Simulation summary

[DFT-r2SCAN] Mn2AuS4 (Fd-3m): bulk modulus K = 86 GPa
[r2SCAN+U+rVV10] RbPbMn₂Cl₈ (P3̄): mean Bader atomic volume of rubidium = 30.4 Å3, mean Bader atomic volume of lead = 20.9 Å3, mean Bader atomic volume of manganese = 13.7 Å3, mean Bader atomic volume of chlorine = 32.4 Å3
[r2SCAN+rVV10] RbBeScSe₃ (P2₁/m): volume per atom = 25.7 Å³/atom
[DFT-r2SCAN] K₃CuZn₂F₉ (C2/m): electron DOS mass m_de = 6.9 m₀, effective density of states for electrons at T = 300 K = 4.6e+20 cm⁻³, separation between the lowest conduction band and the next one of the same spin = 2.67 eV, hole mass = 2.9 m₀, DOS effective mass m*_DOS (holes) = 4.5 m₀, valence band effective density of states N_v at 300 K = 2.4e+20 cm⁻³
[DFT-r2SCAN] MgTe₂O₅ (Pbcn): electron DOS mass m_de = 1.3 m₀, effective density of states for electrons at T = 300 K = 3.8e+19 cm⁻³, energy of the next conduction band above the lowest one = 0.35 eV, hole mass = 0.68 m₀, DOS effective mass m*_DOS (holes) = 0.82 m₀, valence band effective density of states N_v at 300 K = 1.9e+19 cm⁻³
[DFT-r2SCAN] NaBCl4 (I-42m): ⟨q_Bader⟩(Na) = 0.91 e, ⟨q_Bader⟩(B) = 2.04 e, ⟨q_Bader⟩(Cl) = -0.74 e
[r2SCAN+rVV10] Ba₂SrLaSe₄ (P2/m): C46 = 16.4 GPa
[DFT-r2SCAN] Ti₄Nb₃Bi (P4/mmm): rigidity modulus = 41.4 GPa, Young's modulus = 111 GPa, ν = 0.35, ρ = 7.69 g cm⁻³, K = 120 GPa, universal anisotropic index = 0.56
[DFT-r2SCAN] Sc₂Au₈Ga (Immm): NN Au–Ga separation = 2.51 angstrom, Au–Au nearest-neighbor distance = 2.83 angstrom, NN Sc–Au separation = 2.86 angstrom
[r2SCAN+rVV10] BaCeCuTeS2 (Cmcm): NN Cu–S separation = 2.33 angstrom, NN Cu–Te separation = 2.65 angstrom, NN Ce–S separation = 2.87 angstrom, NN Ba–S separation = 3.18 angstrom
[r2SCAN+rVV10] K₂MoO₂S₂ (C2/c): principal EFG component V_zz at the S site = 3.36 ×10²¹ V/m², asymmetry parameter η of the S EFG tensor = 0.63, unsigned quadrupole coupling constant (QCC) of S = 5.64 MHz, position of the highest-frequency peak in the sulfur NQR spectrum = 3.00 MHz
[DFT-r2SCAN] Sr2AuZn3 (Fmmm): maximum ρλ over the transport axes = 18.3 ×10⁻¹⁶ Ω m²
[DFT-r2SCAN] MnZn2H5 (Imm2): NN Mn–H separation = 1.62 angstrom, NN Zn–H separation = 1.83 angstrom
[DFT-r2SCAN] CaY₃Zn₄ (P4/mmm): unsigned quadrupole coupling constant (QCC) of Zn = 2.41 MHz, position of the highest-frequency peak in the zinc NQR spectrum = 0.639 MHz
[r2SCAN+U] KFe(SO₅)(SO₄) (P2₁/m): number of electrons in occupied 2p states per O atom = 4.8, O 2p-band center vs. VBM (occupied states) = -4.15 eV
[DFT-r2SCAN] Mn₃Ru₃ZnP₄ (P6̄m2): enthalpy of formation = -0.55 eV atom⁻¹